Simulation summary

r²SCAN predicts that K4BaPu3O12 [Im-3m] has a first-neighbor distance r(Pu–O) of 1.87 Å, a first-neighbor distance r(Ba–O) of 2.50 Å and a first-neighbor distance r(K–O) of 3.09 Å.

r²SCAN gives Fe4Rh3Pd [P4/mmm] a first-neighbor distance r(Fe–Rh) of 2.59 Å and a first-neighbor distance r(Fe–Pd) of 2.61 Å.

r2SCAN+U predicts that RbNp(SO4)2 [P21/c] has a first-neighbor distance r(S–O) of 1.47 Å, a first-neighbor distance r(Np–O) of 2.45 Å and a first-neighbor distance r(Rb–O) of 3.03 Å.

r2SCAN+rVV10 gives Cs4AuI2Br [P2/m] a first-neighbor distance r(Cs–Au) of 3.62 Å, a first-neighbor distance r(Cs–Br) of 3.62 Å and a first-neighbor distance r(Cs–I) of 3.80 Å.